First-principles data

## clean (110) surface of molybdenum, surface Mo atom (bonded to 10 Mo, and to S of the adsorbate; 0.1 Å above the adsorbate-free surface's top heavy atom; one of 2 alike) beside intact adsorbed H2S, areal coverage of 0.89 per square nanometer
r2SCAN ΔSCF on r2SCAN+rVV10 geometries results
remark: at best metastable, as a reacted form is lower
Fermi-referenced Mo 3d5/2 XPS binding energy calibrated to a single measured peak: 227.73 eV
Mo 3d5/2 CLS relative to the substrate component: -0.17 eV
initial-state Mo 3d5/2 chemical shift referenced to the substrate signal: -0.06 eV
final-state component of the Mo 3d5/2 CLS (referenced to the substrate line): -0.11 eV